Simulation summary

r2SCAN run on HfZrO4 [Pc], W on Hf's site next to interstitial H, net spin 2 μB at charge +1 and 1 μB at charge 0, in a metastable form at charge 0 (remark: the host also self-traps holes; such values missed their lab check) finished: emission width at 0 K (hole capture at charge 0) = 0.51 eV
RPBE run on Ni replacing Mo at the coincidence heterointerface of the tetragonal polymorph of MoSi2, (110) face, and the Ti-terminated (111) face of TiN, areal solute density 1/0.71 nm⁻², commensurate 4:9 surface cells, θ = 0.1°, ε(TiN) = 0.9%, 0.6% (remark: not checked against measurements; an idealized interface, with no sites tried inside the TiN) finished: segregation energy from a substitutional site in bulk MoSi2 (negative if bound) (most stable site) = -2.02 eV
r2SCAN with HSE06 band edges run on ferroelectric lithium niobate [R3c], silver on the niobium site (remark: such peaks were too low in GaN) finished: emission peak if radiative (hole capture at charge -3) = 1.84 eV
RPBE-D3//r2SCAN+rVV10 run on WF6 on clean Ge(111)-(2×2) with adatoms and rest atoms, not dissociated, surface concentration 0.60E14 cm-2 (remark: the same calculation in r2SCAN+rVV10 missed its lab check) finished: adsorption energy (negative if bound) = -0.28 eV
r2SCAN run on zinc-blende ZnSe [F-43m], antimony on the selenium site, net charge -1 e finished: on-site force constant of Sb (in any direction) = 12.1 eV/Å²
r2SCAN run on TiTaN2 [I41/amd], platinum on the tantalum site, ordered alloy (remark: not checked against measurements) finished: solution energy (against bulk Pt and bulk Ta) = 4.24 eV
r2SCAN+rVV10 run on α-cristobalite SiO2(101) surface with 4.9 single silanol groups per nm², band of the bend of OH bonded to La and Si (mixed with the Si-O stretch of OH bonded to La and Si; the 3rd highest in wavenumber of 3 such; one mode per cell) at the reacting site before the step La-O-H* + Hf(NMe2)4 → La-O-Hf(NMe2)3* + HNMe2 (earlier: LaCp3 binds at O-H and loses Cp as CpH, then H2O replaces the grafted group's Cp with OH, releasing CpH (twice)), 1.6 nm² supercell (remark: such values missed their lab check in r2SCAN+rVV10; other bonds also changed, which the equation doesn't show) finished: harmonic wavenumber = 936 cm-1
HSE06 on r2SCAN+rVV10 geometries run on unsupported 6-cation-layer (010) slab cleaved from ferroelectric o-ZrO2 (Pca21), polar axis [001], H2O-covered surfaces (3 H2O/27 Å² each) (remark: not checked against measurements; the bare film is only metastable; some molecules are loosely bound and turn easily; sensitive to the arrangement of H) finished: change in ionisation energy from the bare film (from the bulk band edge, mean of both faces) = -1.24 eV
r2SCAN+rVV10 run on short-circuited Pt(111)/Hf0.5Zr0.5O2(111)/Pt(111) capacitor with the film in the ferroelectric Pca2_1 phase, 6 cation planes thick, ordered alloy, fcc Pt strained to fit the film, abrupt single-domain model, polarization counted from cubic fluorite, with W in place of all the outermost cations and 1 O added for each outermost cation at its top interface, polarized toward the top interface (remark: not checked against measurements; the film became distorted at an interface) finished: mean out-of-plane polar cation-anion offset in the bulk = 0.17 Å
r2SCAN with HSE06 band edges run on zirconium silicate (ZrSiO4) [I41/amd], carbon on the oxygen site (remark: an unsure finite-size correction; the host's gap may be too narrow) finished: transition level above valence band (+6/+4) = 1.17 eV, transition level below conduction band (+6/+4) = 5.28 eV
LAK on r2SCAN geometries run on In2O3 in the amorphous phase, O atom (neighbours In at 2.16 Å (which has 5 O), In at 2.19 Å (5 O), In at 2.24 Å (5 O); 2.52 Å from the defect) at an O vacancy with one H 3.3 Å away (charge -1; as H on metal; the missing O was bonded to 3 In; the metals nearest to the vacant site are In at 1.4 Å, In at 1.9 Å, In at 2.3 Å, In at 3.1 Å and In at 3.8 Å) (remark: such values missed their lab check; a learned potential made the glass; metals trap two of the electrons, and in HSE06 such forms are almost never as stable as charge +1) finished: quadrupole coupling C_Q of ¹⁷O = 4.11 MHz, field-gradient asymmetry η = 0.57
BEEF-vdW on rev-vdW-DF2 geometries run on unmodified aluminum (111), ordered monolayer of the carboxylic acid C12H24O3 (R-COOH → RCOO* + ½ H2, R = 11-hydroxyundecyl), grafting density 3.63 molecules/nm², 1 per simulation cell (remark: this kind of calculation missed its lab check; such changes were mostly too negative; a thicker slab binds a little more weakly) finished: change in work function on coating = -1.18 eV
r2SCAN with semicore states run on amorphous Ga-Zn-O with Ga:Zn = 1:5, Zn atom (bonded to 4 O at 1.96 to 2.04 Å), quenched, defect-free, sample ID 7 (remark: such values missed their lab check; a learned potential made the glass) finished: quadrupole coupling C_Q of ⁶⁷Zn = 17.3 MHz
PBEsol run on α-In2Se3-type In2SSe2 QL, atomic order S-In-Se-In-Se (bottom first), relaxed starting from the polar arrangement, bottom metal 4-fold, top metal 6-fold coordinated (remark: not checked against measurements; another form is lower than the polar one) finished: valence band maximum relative to the vacuum above = -6.237 eV, conduction band minimum relative to the vacuum above = -5.737 eV
r2SCAN+rVV10 run on bare Pnma-NiSi(010) (shortest cell edge along b), I atom (bonded to Si of the surface) of reacted TiI4 (split into I2Ti (on Ni and Si), I (on Si) and I (on Ni)), adsorbed at an areal density of 0.89/nm² (remark: the thin slab distorts; the surface is metastable, as it has a lower form; other products may be lower) finished: bond length I-Si (to the surface) = 2.58 Å, height above the adsorbate-free surface's top heavy atom = 2.2 Å
harmonic transition-state theory on rev-vdW-DF2 run on reaction Rh(hfac)(CO)2* → Rh(CO)2* + hfac* on Rh(111) precovered with 2.5 I per nm², 1.57 nm² cell, hfac: hexafluoroacetylacetonate (remark: this method missed its lab check on clean surfaces' barriers; the barrier may be too high, as the path starts above the reactants' lowest state) finished: log10 of the forward rate constant in s⁻¹ (200 °C) = 2.5, log10 of the forward rate constant in s⁻¹ (300 °C) = 4.5, log10 of the forward rate constant in s⁻¹ (400 °C) = 5.9, log10 of the reaction probability per collision from the gas (300 °C, if the layer doesn't block it) = 0.0